ωB97X-D3(BJ) gives the gas-phase insertion pathway from Ta(CH3)3Cl2 + SiCl2 to Ta(SiCl2CH3)(CH3)2Cl2 a q(Ta) (Hirshfeld, product) of 0.53 e and a q(Si) (Hirshfeld, product) of 0.21 e.